DFT results

Zr2S in P-3m1; PBEsol; density of states within about 0.4 eV of the Fermi energy: 0.560 states/eV per atom
L12 Ni3Ge, substitutional Be on the Ge site (BeGe), substituted fraction x = 1/8; r2SCAN; density of states within about 0.4 eV of the Fermi energy: 0.601 states/eV per atom; spin polarisation of the electronic states near the Fermi level: -27.26 %; cell spin magnetic moment: 3.305 Bohr magnetons; largest local spin magnetic moment μ_spin: 0.205 Bohr magnetons
HfTaCN in P3m1, trigonal, (11-20) face, thickness t = 7.7 Å; PBEsol; surface energy γ: 3.44 J m-2
Zr6FeSi2 (zirconium iron silicide) in P31m, trigonal, substitutional In on the Si site (InSi), substituted fraction x = 1/6; r2SCAN; a: 7.630 angstrom; unit-cell parameter c: 3.493 angstrom; mean dopant-site bond length (CN = 9): 3.008 angstrom; relative change in volume per atom: 2.056 %
ordered In0.75Al0.25P in R-3m, rhombohedral, (11-20) face, thickness t = 9.5 Å; r2SCAN; WF: 4.94 eV
TaMo7 intermetallic in R-3m, rhombohedral, (10-10) face, thickness t = 5.1 Å; PBEsol; WF: 4.16 eV
Ag4Al3 intermetallic, (100)-cut slab, slab thickness ca. 11 Å, Miller indices {211} referred to the underlying cubic lattice; N12; calculated band-gap energy: 0.00 eV
PdCu4Ni2 in P-1; HSE06; calculated band-gap energy: 0.00 eV
Li2InAlSe4 in I-42m, neutral Cu interstitial, 40-atom cell, from the pure elements; PET-OMat-S (machine-learned potential); E_f: 0.93 eV
PdAu2Zn2 intermetallic in R-3m, rhombohedral; PET-OMat-S (machine-learned potential) (remark: without LO-TO splitting); highest Γ-point phonon frequency: 173 1/cm
Li3Tl2Br5 in C2/m; GAM; calculated minimum direct band gap: 3.392 eV
YSc2S3 (yttrium scandium sulfide) in P-3m1, trigonal, neutral vacant Y site (VY), 24 atoms per supercell; r2SCAN; average displacement of first-nearest-neighbor atoms away from the defect site: -0.011 angstrom; largest atomic shift in the host crystal: 0.036 angstrom